First-principles data

[PBE] Ta2NbCo3Ge2Si (Amm2) (remark: doubtful: it includes the strain energy of another functional's geometry): enthalpy of formation = -0.39 eV per atom
[PBE] rock-salt TiC (Fm-3m), (001) surface, 17.2 Å film: average DOS within approximately ±0.2 eV of the Fermi level = 0.124 states/eV per atom
[LDA] rhombohedral PbBrI (R3m), 2D sheet, 2 layers: cleavage energy Ecl = 0.14 J m⁻²
[HSE06] CrTe, (10-10) slab, about 10 Å thick, with Se for the outermost Te: largest on-site spin moment = 3.966 Bohr magnetons
[SevenNet-l3i5 (machine-learned potential)] costibite CoSbS (Pmn21), (100) surface, 3.6 Å film: surface energy σ = 0.68 J m⁻²
[PET-OMat-S (machine-learned potential)] Ni4GeSi3 (Pm), neutral Si-on-Ge antisite, 32-atom cell, from the pure elements: E_f = -0.43 eV
[PBEsol] HfTi3N4 (C2/m): average DOS within approximately ±0.4 eV of the Fermi level = 0.401 states/eV per atom
[MACE-MPA-0+D3(BJ) (machine-learned potential)] monoclinic In4Te2SeS (Pm): K0 = 22 GPa
[PBE+D3(BJ)] monoclinic Hf2Te3S3 (Pm), 2D sheet, 1 layer (remark: doubtful): cleavage energy Ecl = 0.37 J m⁻²
[r2SCAN] LuScGaAlO6 (R3): average volume per atom = 10.5 Å³ per atom
[PBEsol] rhombohedral Na2TaNbO6 (R3): average high-frequency dielectric constant = 5.412, direction-averaged n(0) = 2.326, refractive index difference ne − no = -0.019
[HSE06@PBE] rhombohedral CsBrF6(11-20) surface (R-3), 11.9 Å film: conduction band minimum below the vacuum level = 3.94 eV